We ran r²SCAN+rVV10//rev-vdW-DF2 on the reaction N2H4* → 2 NH2* on Rh(211) precovered with 1.7 hfac per nm² (1.78 nm² cell, hfac: hexafluoroacetylacetonate) (remark: not checked against measurements; the layer rearranges into a higher form than its reference, and a lower one may exist; the layer has a lower arrangement that the search missed; the search may have missed a lower arrangement of the layer; the slab's lower magnetic state isn't used) and found that its reaction energy (each species adsorbed separately) is -1.68 eV.

We ran optB88-vdW//rev-vdW-DF2 on the elementary step cyclo[C(CO)CHCHCHCH]* → cyclo[CCHCHCHCH]* + CO* over Ir(100) (remark: not checked against measurements) and found that its reaction energy (each species adsorbed separately) is -0.53 eV.

When the etch step *Ru + *Br → RuBr(g) (the Ru is an adatom, and takes Br from the terrace) on RuAl(110) with 1.0 Br per nm² on its terrace (1.00 nm² cell) is calculated with rev-vdW-DF2//r²SCAN+rVV10 (remark: not checked against measurements; its electronic state is in doubt; r2SCAN+rVV10's magnetism here may be an artefact), the reaction energy (to the adsorbed products, before desorption) is -0.17 eV.

When the etch step *RuOCl + *Cl → RuOCl2(g) (the Ru is an adatom, and takes Cl from the terrace) on Ru(10-10) + 6.5 Cl nm⁻² (terrace) (0.92 nm² cell) is calculated with r²SCAN+rVV10 (remark: not checked against measurements; r2SCAN+rVV10's magnetism here may be an artefact; the open-shell product is less sure), the reaction energy (to the separated products) is 5.67 eV, the desorption energy of the gaseous product is 5.29 eV and the desorption energy of the gaseous product (from its lowest adsorbed form found) is 5.36 eV.